First-principles data

Cu(P(CH3)3)(acac) adsorbed on Al-terminated θ-CuAl2(001) precovered with 5.5 C2H5 per nm², 1.83 nm² cell, acac: acetylacetonate by rev-vdW-DF2 (remark: the surface itself rearranges; an adsorbed state may be short-lived; it may split as it lands) → net QTAIM charge on the adsorbate 0.04 e, adsorption-induced work function shift Δφ -0.18 eV, highest adsorbate normal-mode frequency (harmonic approximation) 3095 cm^-1
CCHCHCHC* on O-precovered Ir(111), 5.8 O nm⁻², 1.03 nm² cell by rev-vdW-DF2 (remark: the layer rearranges into a higher form than its reference, and a lower one may exist) → net QTAIM charge on the adsorbate -0.44 e, adsorption-induced work function shift Δφ -0.91 eV, highest adsorbate normal-mode frequency (harmonic approximation) 3081 cm^-1